Calculated properties

| Crystal | System | Theory | Result |
|---|---|---|---|
| [Ru(C3H5NO2S)(H2O)3]⁺ cation in water | octahedral, doublet, ligand bound by 1 amine N, 1 carboxyl O and 1 thiol S; ligand, in any protonation state: L-cysteinate | ωB97M-V/SMD//B3LYP-D4 with no outer waters | IAO charge on Ru 1.05 e; intrinsic atomic orbital charge on the L-cysteinate ligand -0.57 e; average IAO charge per water ligand 0.17 e; highest IAO charge on any H atom 0.443 e; spin population ρs(Ru) 0.79 |
| [Ru(HPO4)(H2O)5]⁺ cation in water | octahedral, doublet, ligand bound by 1 phosphoryl O, protonated at phosphoryl O; ligand, in any protonation state: phosphate | ωB97M-V/SMD//B3LYP-D4 with no outer waters | IAO charge on Ru 1.39 e; HPO4 ligand charge (IAO) -1.32 e; average IAO charge per water ligand 0.19 e; highest IAO charge on any H atom 0.451 e; spin population ρs(Ru) 0.90 |